Task: estimate the DFT-r2SCAN result for EuFe2As2 (space group I4/mmm).
Answer: density 7.19 g/cc, E_coh 4.10 eV atom⁻¹ and D(E_F) 0.228 per eV per atom

Q: What does DFT-r2SCAN give for hexagonal TiMn₂AlC₂ (space group #194)?
A: The density is 5.28 g/cc, the ΔE vs. competing phases is 7 meV atom⁻¹, the E_coh is 5.45 eV atom⁻¹ and the D(E_F) is 0.42 per eV per atom.

Q: What does r²SCAN+U give for monoclinic RbCoO₂ (space group #14)?
A: The theoretical electronic band gap is 1.62 eV.

Task: estimate the r²SCAN+rVV10 result for hexagonal LiSrAs (space group #194).
Answer: net spin moment 0.00 Bohr magnetons per atom

Task: estimate the DFT-r2SCAN result for monoclinic Tl₂RuF₆ (space group #12).
Answer: formation energy -2.07 eV atom⁻¹

Q: What does r²SCAN+rVV10 give for tetragonal Ta₂RhIrSn₂ (space group #115)?
A: The V/N is 19.4 Å3/atom.

Q: What does DFT-r2SCAN give for rhombohedral LiTiN₂ (space group #166)?
A: The net spin moment is 0.00 Bohr magnetons per atom.

Task: estimate the DFT-r2SCAN result for orthorhombic NbVNi₂B₂ (space group #31).
Answer: shear modulus 171 GPa and E 425 GPa

Task: estimate the DFT-HSE06 result for CsMgVO4 (space group F-43m).
Answer: theoretical smallest direct gap 5.50 eV

Q: What does DFT-r2SCAN give for orthorhombic MgAl₂SiAs₄ (space group #36)?
A: The net spin moment is 0.00 Bohr magnetons per atom.

Task: estimate the r²SCAN+rVV10 result for Sr2H3Cl (space group P-3m1).
Answer: V/N 16.6 Å3/atom

Q: What does DFT-r2SCAN give for delafossite NdCuO₂ (remark: 4f moments left out)?
A: The net spin moment is 0.00 Bohr magnetons per atom.